{"formula": "Sr2FeSbO6", "sg": "Fm-3m", "xc": "r2SCAN+U shifted to the HSE06 gap", "refractive index at long wavelengths": 2.01, "electronic permittivity": 4.05, "refractive index at 589 nm": 2.07, "Abbe number": 22, "onset of direct absorption at 1 per μm [eV]": 3.90, "theoretical onset above band gap [eV]": 0.44}
{"formula": "Na5TaO5", "sg": "C2/c", "xc": "r2SCAN shifted to the HSE06 gap", "refractive index at long wavelengths": 1.68, "electronic permittivity": 2.83, "refractive index at 589 nm": 1.71, "birefringence at long wavelengths": 0.038, "birefringence at 589 nm": 0.047, "Abbe number": 33}
{"formula": "Li2FeO2", "sg": "C2/m", "xc": "r2SCAN+U shifted to the HSE06 gap", "refractive index at long wavelengths": 1.87, "electronic permittivity": 3.50, "refractive index at 589 nm": 1.91, "birefringence at long wavelengths": 0.035, "birefringence at 589 nm": 0.038, "Abbe number": 30}
{"formula": "C8H8N2O", "sg": "P-1", "xc": "r2SCAN+rVV10 shifted to the HSE06 gap", "refractive index at long wavelengths": 1.82, "electronic permittivity": 3.30, "refractive index at 589 nm": 1.89, "birefringence at long wavelengths": 0.537, "birefringence at 589 nm": 0.643, "Abbe number": 15}
{"formula": "CsRb2V3F12", "sg": "P-1", "xc": "r2SCAN+U shifted to the HSE06 gap", "refractive index at long wavelengths": 1.49, "electronic permittivity": 2.22, "refractive index at 589 nm": 1.51, "birefringence at long wavelengths": 0.046, "birefringence at 589 nm": 0.043, "Abbe number": 36}
{"formula": "Tl2PbInBr6", "sg": "R3", "xc": "r2SCAN+rVV10 shifted to the HSE06 gap", "refractive index at long wavelengths": 3.87, "electronic permittivity": 15.0, "refractive index at 589 nm": 2.17, "birefringence at long wavelengths": 0.260, "birefringence at 589 nm": 0.063, "onset of direct absorption at 1 per μm [eV]": 0.65}
{"formula": "K2Zn2O3", "sg": "P21/c", "xc": "r2SCAN shifted to the HSE06 gap", "refractive index at long wavelengths": 1.81, "electronic permittivity": 3.29, "refractive index at 589 nm": 1.87, "birefringence at long wavelengths": 0.028, "birefringence at 589 nm": 0.031, "Abbe number": 18}
{"formula": "SbSCl9", "sg": "C2/m", "xc": "r2SCAN+rVV10 shifted to the HSE06 gap", "refractive index at long wavelengths": 1.89, "electronic permittivity": 3.59, "refractive index at 589 nm": 1.96, "birefringence at long wavelengths": 0.129, "birefringence at 589 nm": 0.151, "Abbe number": 16}
{"formula": "scheelite LiErF4", "xc": "r2SCAN shifted to the HSE06 gap", "refractive index at long wavelengths": 1.48, "electronic permittivity": 2.19, "refractive index at 589 nm": 1.49, "birefringence at long wavelengths": 0.011, "birefringence at 589 nm": 0.011, "Abbe number": 110, "lab value": "refractive index = 1.464 (scheelite, in the basal plane)"}
{"formula": "K2Ni3Te4", "sg": "Fmmm", "xc": "r2SCAN+rVV10 shifted to the HSE06 gap", "refractive index at long wavelengths": 3.00, "electronic permittivity": 9.01, "refractive index at 589 nm": 3.85, "birefringence at long wavelengths": 0.104, "birefringence at 589 nm": 0.392, "onset of direct absorption at 1 per μm [eV]": 1.58}
{"formula": "TlHg2UF6", "sg": "Fm-3m", "xc": "r2SCAN+U shifted to the HSE06 gap", "refractive index at long wavelengths": 1.81, "electronic permittivity": 3.28, "refractive index at 589 nm": 1.87, "Abbe number": 17, "onset of direct absorption at 1 per μm [eV]": 2.97, "theoretical onset above band gap [eV]": 0.16}
{"formula": "LiTl3Co2Cl8", "sg": "P-3m1", "xc": "r2SCAN+U+rVV10 shifted to the HSE06 gap", "refractive index at long wavelengths": 1.89, "electronic permittivity": 3.58, "refractive index at 589 nm": 1.94, "birefringence at long wavelengths": 0.081, "birefringence at 589 nm": 0.090, "Abbe number": 27}
{"formula": "Ca2NbN3", "sg": "Cmce", "xc": "r2SCAN shifted to the HSE06 gap", "refractive index at long wavelengths": 2.45, "electronic permittivity": 6.01, "refractive index at 589 nm": 2.61, "birefringence at long wavelengths": 0.129, "birefringence at 589 nm": 0.106, "Abbe number": 11}
{"formula": "MgScRhO4", "sg": "Imma", "xc": "r2SCAN shifted to the HSE06 gap", "refractive index at long wavelengths": 2.11, "electronic permittivity": 4.44, "refractive index at 589 nm": 2.17, "birefringence at long wavelengths": 0.081, "birefringence at 589 nm": 0.095, "Abbe number": 23}
{"formula": "Li2ScReN4", "sg": "I212121", "xc": "r2SCAN shifted to the HSE06 gap", "refractive index at long wavelengths": 2.41, "electronic permittivity": 5.80, "refractive index at 589 nm": 2.55, "birefringence at long wavelengths": 0.093, "birefringence at 589 nm": 0.119, "Abbe number": 13}
{"formula": "LiThBr5", "sg": "C2/c", "xc": "r2SCAN+rVV10 shifted to the HSE06 gap", "refractive index at long wavelengths": 1.81, "electronic permittivity": 3.28, "refractive index at 589 nm": 1.86, "birefringence at long wavelengths": 0.035, "birefringence at 589 nm": 0.038, "Abbe number": 26}
{"formula": "SrCo(SeO4)2", "sg": "R-3", "xc": "r2SCAN+U shifted to the HSE06 gap", "refractive index at long wavelengths": 1.83, "electronic permittivity": 3.36, "refractive index at 589 nm": 1.86, "birefringence at long wavelengths": 0.053, "birefringence at 589 nm": 0.057, "Abbe number": 42}
{"formula": "NiF4", "sg": "C2/m", "xc": "r2SCAN+U+rVV10 shifted to the HSE06 gap", "refractive index at long wavelengths": 1.48, "electronic permittivity": 2.19, "refractive index at 589 nm": 1.49, "birefringence at long wavelengths": 0.190, "birefringence at 589 nm": 0.200, "Abbe number": 60}
{"formula": "KTl3Cr2O8", "sg": "P-3m1", "xc": "r2SCAN shifted to the HSE06 gap", "refractive index at long wavelengths": 2.14, "electronic permittivity": 4.60, "refractive index at 589 nm": 2.25, "birefringence at long wavelengths": 0.012, "birefringence at 589 nm": 0.036, "Abbe number": 14}
{"formula": "LiFeV(PO4)2(OH)2", "sg": "P1", "xc": "r2SCAN+U shifted to the HSE06 gap", "refractive index at long wavelengths": 1.84, "electronic permittivity": 3.40, "refractive index at 589 nm": 1.90, "birefringence at long wavelengths": 0.118, "birefringence at 589 nm": 0.147, "Abbe number": 19}
{"formula": "Cs2GeH4", "sg": "P21/m", "xc": "r2SCAN+rVV10 shifted to the HSE06 gap", "refractive index at long wavelengths": 1.69, "electronic permittivity": 2.85, "refractive index at 589 nm": 1.75, "birefringence at long wavelengths": 0.054, "birefringence at 589 nm": 0.068, "Abbe number": 14}
{"formula": "C32H36Cl2N4O4Ru", "sg": "P-1", "xc": "r2SCAN+rVV10 shifted to the HSE06 gap", "refractive index at long wavelengths": 1.90, "electronic permittivity": 3.60, "refractive index at 589 nm": 2.12, "birefringence at long wavelengths": 0.400, "birefringence at 589 nm": 0.727, "onset of direct absorption at 1 per μm [eV]": 2.26}
{"formula": "Cs2CuAl3F12", "sg": "R-3m", "xc": "r2SCAN shifted to the HSE06 gap", "refractive index at long wavelengths": 1.45, "electronic permittivity": 2.09, "refractive index at 589 nm": 1.45, "birefringence at long wavelengths": 0.004, "birefringence at 589 nm": 0.004, "Abbe number": 94}
{"formula": "C3HF6KO4S2", "sg": "C2/c", "xc": "r2SCAN+rVV10 shifted to the HSE06 gap", "refractive index at long wavelengths": 1.57, "electronic permittivity": 2.45, "refractive index at 589 nm": 1.58, "birefringence at long wavelengths": 0.110, "birefringence at 589 nm": 0.120, "Abbe number": 56}
{"formula": "Na3ScCr2Te6", "sg": "C2/m", "xc": "r2SCAN+rVV10 shifted to the HSE06 gap", "refractive index at long wavelengths": 3.10, "electronic permittivity": 9.60, "refractive index at 589 nm": 3.46, "birefringence at long wavelengths": 0.464, "birefringence at 589 nm": 0.585, "onset of direct absorption at 1 per μm [eV]": 1.44}
{"formula": "RbGe3P3", "sg": "Pmc21", "xc": "r2SCAN+rVV10 shifted to the HSE06 gap", "refractive index at long wavelengths": 2.83, "electronic permittivity": 8.03, "refractive index at 589 nm": 3.21, "birefringence at long wavelengths": 0.250, "birefringence at 589 nm": 0.333, "onset of direct absorption at 1 per μm [eV]": 2.28}
{"formula": "Bi2MgMnO6", "sg": "R3", "xc": "r2SCAN+U shifted to the HSE06 gap", "refractive index at long wavelengths": 2.47, "electronic permittivity": 6.10, "refractive index at 589 nm": 2.60, "birefringence at long wavelengths": 0.057, "birefringence at 589 nm": 0.076, "Abbe number": 14}
{"formula": "Na2BeGeCl6", "sg": "R3", "xc": "r2SCAN+rVV10 shifted to the HSE06 gap", "refractive index at long wavelengths": 1.74, "electronic permittivity": 3.04, "refractive index at 589 nm": 1.78, "birefringence at long wavelengths": 0.060, "birefringence at 589 nm": 0.065, "Abbe number": 30}
{"formula": "RbHPO3F", "sg": "P21/c", "xc": "r2SCAN shifted to the HSE06 gap", "refractive index at long wavelengths": 1.47, "electronic permittivity": 2.16, "refractive index at 589 nm": 1.48, "birefringence at long wavelengths": 0.026, "birefringence at 589 nm": 0.026, "Abbe number": 89}
{"formula": "Na3TcO4", "sg": "P2/c", "xc": "r2SCAN shifted to the HSE06 gap", "refractive index at long wavelengths": 2.21, "electronic permittivity": 4.88, "refractive index at 589 nm": 2.03, "birefringence at long wavelengths": 0.329, "birefringence at 589 nm": 0.585, "onset of direct absorption at 1 per μm [eV]": 1.62}
{"formula": "BaLaAuTe2S", "sg": "Cmcm", "xc": "r2SCAN+rVV10 shifted to the HSE06 gap", "refractive index at long wavelengths": 2.86, "electronic permittivity": 8.17, "refractive index at 589 nm": 3.36, "birefringence at long wavelengths": 0.063, "birefringence at 589 nm": 0.281, "onset of direct absorption at 1 per μm [eV]": 2.00}
{"formula": "Cs3Sb2Br6Cl3", "sg": "P-3m1", "xc": "r2SCAN+rVV10 shifted to the HSE06 gap", "refractive index at long wavelengths": 2.11, "electronic permittivity": 4.46, "refractive index at 589 nm": 2.30, "birefringence at long wavelengths": 0.020, "birefringence at 589 nm": 0.022, "onset of direct absorption at 1 per μm [eV]": 2.60}